Q: What does PBEsol give for Er3InN (space group Pm-3m) (wavelength: 555, thickness: 200)?
A: The 555 nm reflectivity contrast between light polarizations is 0 points.

Q: What does r2SCAN give for Ca3Zn (space group Cmcm)?
A: The 555 nm reflectivity contrast between light polarizations is 5 points.

Task: estimate the r2SCAN+rVV10 result for Ba4SnSb (space group I4_1/amd).
Answer: 555 nm reflectivity contrast between light polarizations 3 points

Q: What does r2SCAN give for Sr4Ag3Zn (space group Pmm2)?
A: The 555 nm reflectivity contrast between light polarizations is 16 points.